formula & symmetry & system & functional & result \\
\hline
SnSiO4 & I4_1/a & - & HSE06@PBE & calculated band gap 3.47 eV \\
In5AlP4As2 & Cm & N-on-P substitution (site 2 of 3), 1 out of 12 & PBEsol & substitution energy 0.87 eV \\